Simulation summary

At the DFT (PBEsol) level, a random distribution of F on the Ir sublattice of IrAl (Pm$\bar{3}$m, cubic) (6.1 defects per 100 lattice sites, i.e. 12% of the Ir sublattice) (remark: many defects may have changed form on relaxing; not fully relaxed) shows a density of 12.3 g/cm³ and a volume change from the perfect crystal with as many sites (uncertain by 0.5 points or more) of 0.1 %.
At the HSE06 hybrid DFT level, Cu on Hf's site in HfSiO4 (I41/amd) (charge -2, spin 1/2, about C2v symmetry, nucleus: Si with 4 O at 1.62 to 1.64 Å, 3.51 Å from the atom with the most spin, mean of 2 alike) (remark: the isotropic part lacks core polarization) shows an isotropic ²⁹Si hyperfine coupling a of -8.55 MHz and an axial ²⁹Si hyperfine coupling b (A∥ = a + 2b) of -1.18 MHz.